HSE06 hybrid DFT run on alpha-Al2O3 [R-3c], interstitial H next to interstitial H, charge +1, spin 1/2, about C1 symmetry, nucleus: Al with 6 O at 1.90 to 1.93 Å and 1 H at 1.98 Å, 1.98 Å from the atom with the most spin (remark: this charge is never the stable one) finished: ²⁷Al quadrupolar coupling constant = 0.25 MHz, net unpaired spin inside the atomic Voronoi polyhedron = -0.002 electrons, s contribution to the site's PAW-sphere spin magnetisation = -0.002 electrons, site-projected net spin of p character (PAW sphere) = -0.003 electrons, N_d↑ − N_d↓ in the atom's PAW sphere = 0.002 electrons
PBEsol on HSE06 geometries run on wurtzite AlN [P63mc], vacancy of N next to interstitial H, charge -1, spin 1/2, about C1 symmetry, nucleus: Al with 4 N at 1.87 to 1.89 Å, 3.08 Å from the atom with the most spin finished: ²⁷Al quadrupolar coupling constant = 0.96 MHz, net unpaired spin inside the atomic Voronoi polyhedron = 0.010 electrons